Simulation summary

Task: estimate the HSEsol result for Ag5Al2(110) surface [I4/mmm] (4.3 Å slab) (remark: doubtful: it includes the strain energy of another functional's geometry).
Answer: surface energy 1.12 J/m²

Task: estimate the HSE06 hybrid DFT result for Co3PtNi3(10-10) surface [P6_3/m] (11.5 Å slab) (remark: doubtful: it includes the strain energy of another functional's geometry).
Answer: surface energy 1.49 J/m²

Task: estimate the HISS result for Ga2NP(110) surface [Pmc2_1] (6.1 Å slab) (remark: doubtful: it includes the strain energy of another functional's geometry).
Answer: surface energy 0.76 J/m²

Task: estimate the HSE06 hybrid DFT result for Y2PtIn(110) surface [P4/mmm] (7.5 Å slab) (remark: doubtful: it includes the strain energy of another functional's geometry).
Answer: surface energy 1.03 J/m²

Q: What does mBEEF give for CsVI3(10-10) surface [P6_3/mmc] (20.7 Å slab) (remark: not the ground state; doubtful: it includes the strain energy of another functional's geometry)?
A: The surface energy is 0.09 J/m².

Task: estimate the r²SCAN+rVV10 result for the (11-20) surface of Mn4AuC2As [P-6m2] (4.4 Å film) (remark: doubtful: it includes the strain energy of another functional's geometry).
Answer: surface energy 1.82 J/m²

Task: estimate the DFT-LDA result for In5As2Sb3(010) surface [Cm] (9.0 Å slab) (remark: doubtful: it includes the strain energy of another functional's geometry).
Answer: surface energy 0.53 J/m²

Q: What does r2SCAN meta-GGA give for MgAg2SiS4(100) surface [I-42m] (8.2 Å slab)?
A: The surface energy is 0.95 J/m².

Task: estimate the r2SCAN meta-GGA result for Cu2STe(110) surface [I-42d] (5.8 Å slab).
Answer: surface energy 0.46 J/m²

Q: What does r²SCAN+rVV10 give for FePd6Zn5(100) surface [C2/m] (13.0 Å slab)?
A: The surface energy is 1.63 J/m².

Task: estimate the r2SCAN meta-GGA result for PtAg5(110) surface [P4/mmm] (8.0 Å slab).
Answer: surface energy 1.15 J/m²

Q: What does r²SCAN+D3(BJ)-ATM+SOC give for Ba2ZnNAs(010) surface [P2_1/m] (8.3 Å slab) (remark: doubtful: it includes the strain energy of another functional's geometry)?
A: The surface energy is 0.87 J/m².